First-principles data

* boundary diffusion of H in fcc Rh along the Σ11 (113)[1-10] symmetric tilt boundary: DFT-PBEsol (remark: the same calculation in r2SCAN missed its lab check) energy of the substitutional H above the most stable state of H there 1.51 eV, energy of the interstitial H above the most stable state of H there 0.00 eV